YAlO3 (space group #62), at 600 K | r2SCAN | phonon frequency below which 50% of the heat is carried 88 cm-1 | phonon frequency below which 90% of the heat is carried 422 cm-1
CsTbZnSe3 (space group #63), at 300 K | r²SCAN+rVV10 | phonon frequency below which 50% of the heat is carried 40 cm-1 | phonon frequency below which 90% of the heat is carried 105 cm-1
Ba2MnO4 (space group #139), at 300 K | r²SCAN+U | phonon frequency below which 50% of the heat is carried 70 cm-1 | phonon frequency below which 90% of the heat is carried 293 cm-1
InGeS3 (space group #12), at 300 K | r²SCAN+rVV10 | phonon frequency below which 50% of the heat is carried 52 cm-1 | phonon frequency below which 90% of the heat is carried 159 cm-1